Computed values

Crystal, Symmetry, System, Functional, Remark, Result
amorphous oxide of Ga and Zn in the atomic ratio 1:2, -, "O atom (bonded to 1 Ga and 3 Zn; 3.30 Å from the defect) at an O vacancy (charge +2; the missing O was bonded to 4 Zn; nearest metals Zn at 2.2 Å, Zn at 2.6 Å, Zn at 3.0 Å, Ga at 3.1 Å and Zn at 3.2 Å)", r2SCAN meta-GGA, such values missed their lab check; a learned potential made the glass, quadrupole coupling C_Q of ¹⁷O -2.09 MHz; field-gradient asymmetry η 0.68
gas-phase reaction SiMe2Cl2 + NH3 → SiMe2Cl(NH2) + HCl, -, -, CCSD(T)//PBE0-D3(BJ), -, reaction enthalpy at 298 K 34.7 kJ/mol
reaction Ni(Me-amd)* → Ni(CH3NC(CH3)NCH2)* + H* on Al/Ni-terminated NiAl(110), -, "Me-amd: N,N'-dimethylacetamidinate", RPBE//rev-vdW-DF2, -, activation barrier from the adsorbed reactant 1.34 eV
amorphous InGaZnO4 generated with a cooling rate of 3 K/ps, -, "Ga atom (neighbours O at 1.81, 1.83 and 1.89 Å; H at 1.67 Å; nearest metal Zn at 3.01 Å; 1.67 Å from the defect) at an O vacancy holding two H (charge +2; as one H on metal and a hydroxyl; the missing O was bonded to 2 In and 1 Ga; nearest metals Ga at 1.9 Å, In at 2.0 Å, In at 2.3 Å, Ga at 3.3 Å and Zn at 3.6 Å)", r2SCAN meta-GGA, such values missed their lab check; a learned potential made the glass, quadrupole coupling C_Q of ⁷¹Ga -14.1 MHz; field-gradient asymmetry η 0.67
gaseous In(acac)3⁻, -, "doublet, anion of: tris(acetylacetonato)indium", ωB97X-D3(BJ), -, shortest In-O distance (center to ligand) 2.051 Å; longest In-O distance (center to ligand) 2.220 Å; smallest O-In-O angle 81 degrees; largest O-In-O angle 173 degrees
gas-phase dissociative electron attachment e⁻ + SiBr(NMe2)2 → Si(NMe2)2 + Br⁻, -, -, ωB97M-V//ωB97X-D3(BJ), not checked against measurements, thermochemical threshold energy at 0 K -1.18 eV
solid phase of ZnCl2, -, "layered form in space group P42/nmc, primitive cell containing 2 formula units", rev-vdW-DF2, this method missed its lab check on differences between like compounds; melting and decomposition are ignored; this functional's sublimation energies depend on the pseudopotentials, log10 of the vapor pressure in Pa (25 °C) -8.9; log10 of the vapor pressure in Pa (275 °C) 1.3; log10 of the vapor pressure in Pa (325 °C) 2.3; log10 of the vapor pressure in Pa (375 °C) 3.1; sublimation temperature at a vapor pressure of 1 Torr 591 K
orthorhombic TiSi2 (titanium silicide), "Cmcm, No. 63", N(i) center, PBEsol + defect scattering theory, not checked against measurements; another form has nearly the same energy, residual resistivity in the dilute limit (averaged over directions) 40.0 μΩ cm per at.%
cubic intermetallic PtAl2, "Fm-3m, No. 225", "bound Cl–vacancy pair, with the vacancy on the Al site,", r2SCAN meta-GGA, "not checked against measurements; a lower, broken-up form of the interstitial isn't counted", log10 of the vacancies per host atom needed to trap half of the Cl (100 °C) -34.1; log10 of the vacancies per host atom needed to trap half of the Cl (400 °C) -18.4; log10 of the vacancies per host atom needed to trap half of the Cl (800 °C) -11.1
Al(CH3CH(CH2)CH3)3Cl adsorbed on the Al/Co-terminated CoAl(110) surface, -, -, rev-vdW-DF2, -, shortest bond from adsorbate H to surface Co 1.83 Å; shortest bond from adsorbate Cl to surface Co 2.33 Å; longest Al-C bond length within the adsorbate 2.07 Å; longest C-C bond length within the adsorbate 1.55 Å; longest C-H bond length within the adsorbate 1.16 Å; Al-Cl bond length within the adsorbate 2.38 Å
dissociative attachment process e + CCl2I2 → Cl⁻ + CClI2 in the gas phase, -, -, ωB97M-V//ωB97X-D3(BJ), not checked against measurements, thermochemical threshold energy at 0 K -0.71 eV
cation-codoped polar orthorhombic HfO2 containing Gd (6.25% of cation sites) and Ta (6.25% of cation sites), -, "0 GPa, Hf28Gd2Ta2O64 quasirandom supercell, single configuration", HSE06 on r2SCAN+rVV10 geometries, not checked against measurements; 4f levels left out, theoretical band gap (counting any defect levels) 5.38 eV
ferroelectric Pca2_1 Hf0.5Zr0.5O2(001) film sandwiched between W(110) electrodes under short-circuit conditions, -, "8 cation planes thick, ordered alloy, bcc W strained to fit the film, abrupt single-domain model, polarization counted from cubic fluorite, with 1/2 O removed for each outermost cation at its top interface, polarized toward the top interface", RPBE on r2SCAN+rVV10 geometries, the same calculation in HSE06 missed its lab check, electron barrier (interface that the polarization points away from) 1.35 eV; electron barrier (interface that the polarization points toward) 0.92 eV; hole barrier (interface that the polarization points away from) 2.81 eV; hole barrier (interface that the polarization points toward) 3.24 eV
(111) CaF2, -, "reaction Ca* + 2 F* + 2 Al(CH3)3(g) → Ca vacancy + Ca(CH3)2(g) + 2 AlF(CH3)2(g) at a top Ca atom (originally bonded to 7 F), simulation cell with a 1.52 nm² cross-section parallel to the surface", HSE06-D3(BJ)//r2SCAN+rVV10, r2SCAN+rVV10 missed its lab check on which materials etch, overall reaction energy per atom removed 7.72 eV
the Σ3 (55-1)/(117)[1-10] asymmetric tilt grain boundary in rock-salt TiC, -, -, r2SCAN meta-GGA, not checked against measurements, "work of separation to the crystal's plain, relaxed faces 4.94 J/m²; work of cleaving the perfect crystal on the boundary's planes 7.02 J/m²"
gaseous Zr(MeCp)2Me(OMe), -, name: methoxo(methyl)bis(methylcyclopentadienyl)zirconium, binary-encounter-Bethe (BEB) theory on Hartree-Fock orbitals with an ωB97M-V threshold, not checked against measurements; Hartree-Fock's electronic state may differ from DFT's, total electron-impact ionization cross section at 50 eV 35.7 Å²; total electron-impact ionization cross section at 70 eV 38.0 Å²; total electron-impact ionization cross section at 100 eV 37.1 Å²; total electron-impact ionization cross section at 200 eV 29.5 Å²; total electron-impact ionization cross section at 500 eV 17.4 Å²; total electron-impact ionization cross section at 1000 eV 10.5 Å²